Computed values

Compound, Symmetry, Case, Functional, Remark, Result
β-Si3N4, -, "Si-site Sc, net spin 1 μB at charge 0 and 0 μB at charge -1", HISS, such values missed their lab check, free-to-bound emission linewidth at 0 K (electron capture in charge state 0) 0.68 eV
isolated neutral P–Cl atom pair, -, lowest electronic state found, scalar-relativistic r2SCAN, -, ε_HOMO(R = 0.45 Å) -6.94 eV; ε_HOMO(R = 0.5 Å) -6.69 eV; ε_HOMO(R = 0.6 Å) -4.99 eV; ε_HOMO(R = 0.7 Å) -3.23 eV; ε_HOMO(R = 0.8 Å) -2.81 eV; ε_HOMO(R = 0.9 Å) -3.22 eV
reaction CF3CHF(g) + e⁻ → C2HF3⁺(g) + F(g) + 2e⁻, -, "parent molecule: 1,2,2,2-tetrafluoroethyl radical", ωB97M-V//ωB97X-D3(BJ), not checked against measurements, thermochemical threshold at 0 K 12.71 eV
Ga2O3 (amorphous), -, "Ga atom (neighbours O at 1.86, 1.86, 1.89 and 1.90 Å; nearest metal Ga at 2.90 Å; 2.35 Å from the defect) at interstitial H (charge 0; as a hydroxyl; nearest metals Ga at 2.4 Å, Ga at 2.6 Å, Ga at 2.6 Å, Ga at 3.2 Å and Ga at 3.2 Å)", r2SCAN meta-GGA, a learned potential made the glass; this form is never the stable one in HSE06, s contribution to the local spin moment in the PAW sphere 0.004 electrons; on-site p spin magnetisation within the PAW radius -0.002 electrons; d component of the site-projected spin magnetisation (PAW sphere) 0.001 electrons
Cl on O's site in a stack of orthorhombic Hf0.5Zr0.5O2 between W(001) electrodes with 6.0 more O per nm², -, "1.5 Å from the electrode's outer plane at interface 1, at a site bonded to 1 W + 2 Zr, 7.5×10¹³ per cm²", DFT (PBEsol), one site in one model; the defect moves or rebonds away from this site; only its sign was checked against measurements, "change in electron barrier height, ΔΦB,n (positive = higher EWF) 0.01 eV"
a-SiO2 (4.1 OH/nm²), -, "reaction [CHO2]* + Mo(CO)6 → [CHO2]Mo(CO)5* + CO at a full inhibitor layer of HCOOH (bound by HCOOH + OH* → CHO2* + H2O; 4.1 per nm²), less one molecule per cell,, 1.45 nm² cell, gas at 10 Pa", transition-state theory on HSE06-D3(BJ)//r2SCAN+rVV10, "not checked against measurements; from a constrained structure, not a true saddle; one patch of a glass that a learned potential made; the slab has a lower form; with estimated vibrations", "base-10 logarithm of the per-site net rate in s⁻¹ at 150 °C, assuming no competing reactions -8.6; base-10 logarithm of the per-site net rate in s⁻¹ at 250 °C, assuming no competing reactions -6.9; base-10 logarithm of the per-site net rate in s⁻¹ at 350 °C, assuming no competing reactions -5.7"
diamond cubic Si, Fd-3m, "complex of substitutional N and substitutional Au, charge 0, spin 1, about C3v symmetry, nucleus: Si with 4 Si at 2.34 to 2.36 Å, 3.82 Å from the atom with the most spin, mean of 3 alike", DD-PBE0 on HSE06 geometries, the ground state is unsure; the isotropic part lacks core polarization, A_iso(²⁹Si) 2.68 MHz; ²⁹Si anisotropic hyperfine parameter b (with A∥ = a + 2b) 0.39 MHz
InGaZnO4 (amorphous), -, "O atom (bonded to 1 In and 2 Ga; 3.10 Å from the defect) at an O vacancy holding two H (charge +2; as one H on metal and a hydroxyl; the missing O was bonded to 1 In, 1 Ga and 1 Zn; nearest metals Zn at 1.9 Å, Ga at 2.0 Å, In at 2.5 Å, Ga at 2.7 Å and Ga at 3.1 Å)", r2SCAN meta-GGA, "not checked against measurements; a learned potential made the glass; without the cell's charged background, about 0.2 eV higher per unit of positive charge; with the core hole its sign may differ", "O 1s binding energy shift in the initial-state approximation, relative to the O mean in the pristine film 0.14 eV; defect-induced initial-state shift in the O 1s binding energy of the same atom 0.24 eV"
single Cl-for-O substitution in an amorphous oxide with cation composition In:Ga:Zn = 2:3:1, -, "at an O site originally bonded to Ga at 1.85 Å, Ga at 2.02 Å, In at 2.09 Å, Fermi level at the conduction band minimum, against ½Cl2 and ½O2", r2SCAN meta-GGA, a learned potential made the glass; not checked against measurements; one site in one model; in a larger cell the conduction band may take its electrons, E^f (q = -1) 3.79 eV
"Ru(0001) surface carrying 4.0 adsorbed oxygen atoms per nm², with no termination before adsorption", -, "reaction O(g) → O(surface), 0.76 nm² cell", rev-vdW-DF2//r2SCAN+rVV10, r2SCAN+rVV10 missed its lab check, mean reaction energy between zero coverage and this coverage -6.22 eV
Cu, Fm-3m, "Ta on Cu's site next to a vacancy of Cu, in the lowest form on its migration path", r2SCAN meta-GGA, a rival form or path lies close; the same calculation in PBEsol missed its lab check, lowest eigenvalue of the elastic dipole tensor (positive for lattice expansion) 0.2 eV; intermediate eigenvalue of the elastic dipole tensor (positive for lattice expansion) 3.2 eV; largest eigenvalue of the defect force-dipole tensor (positive when the defect expands the lattice) 4.5 eV
hydroxylated wurtzite ZnO(0001) (5.6 bridging OH/nm²), -, "surface Zn atom (bonded to 3 O, and to F of the adsorbate; 1.2 Å below the adsorbate-free surface's top heavy atom) beside reacted HF (split into F (on Zn) and H (on O)), coverage 0.92 per nm²", r2SCAN ΔSCF on r2SCAN+rVV10 geometries, "its lab check passed, but had no case like this; the slab has an unscreened polarization field; the slab's own field lowers the top's lines by roughly 0.2 eV against the substrate's; its calibration, in a metal, may not carry over; other products may be lower", binding energy Eb of the zinc 2p3/2 level with respect to the vacuum level of the surface without adsorbates (calibrated to one measured line) 1024.27 eV
4H-SiC, P63mc, "interstitial Ni, 4H polytype, neutral, 1e20 defects/cm³", r2SCAN + T-matrix and Boltzmann transport, this method missed its lab check, in-plane (⊥ c) lattice thermal conductivity at 300 K 205 W/mK; phonon thermal conductivity parallel to the c-axis at T = 300 K 175 W/mK
single F-for-O substitution in an amorphous oxide with cation composition In:Ga:Zn = 1:1:2, -, "at an O site originally bonded to Ga at 1.86 Å, Ga at 1.88 Å, Zn at 1.99 Å", DD-PBE0, a learned potential made the glass; not checked against measurements; one site in one model, "V_O filling energy per ½F2 (charge 0 vacant, +1 occupied, εF at the CBM, negative if energy is released) -4.08 eV; V_O filling energy per ½F2 (charge +2 vacant, +1 occupied, εF at the CBM, negative if energy is released) -5.61 eV"
isolated neutral He–Zr atom pair, -, lowest electronic state found, scalar-relativistic r2SCAN, -, energy spacing of the two most stable electronic configurations identified at an interatomic distance of 0.1 Å 0.24 eV; energy spacing of the two most stable electronic configurations identified at an interatomic distance of 0.125 Å 0.25 eV; energy spacing of the two most stable electronic configurations identified at an interatomic distance of 0.15 Å 0.29 eV; energy spacing of the two most stable electronic configurations identified at an interatomic distance of 0.2 Å 0.13 eV; energy spacing of the two most stable electronic configurations identified at an interatomic distance of 0.25 Å 0.26 eV; energy spacing of the two most stable electronic configurations identified at an interatomic distance of 0.3 Å 0.36 eV
O vacancy near the interface of Al2O3 on cation-terminated In0.5Ga0.5As(001), -, "0.1 Å into the In0.5Ga0.5As from interface 1, the upper cation-terminated (001) face of In0.5Ga0.5As against Al2O3, total charge +1, reaction: H in the O vacancy → the vacancy + H on a nearby anion", HISS, one path at one site in one model; not checked against measurements, forward activation energy 1.73 eV; reverse reaction barrier 1.87 eV; reaction energy -0.15 eV